Simulation summary

W₂OF₈ in P1, #1 by r2SCAN+U+rVV10 -> hole mass (at 5° from c) 2.9 m_e, hole mass (at 10° from b) 13 m_e
Na2SrCl4 in Cmcm by r2SCAN+rVV10 -> hole mass (along c) 1.4 m_e, hole mass (along b) 3.8 m_e, hole mass (along a) 5.3 m_e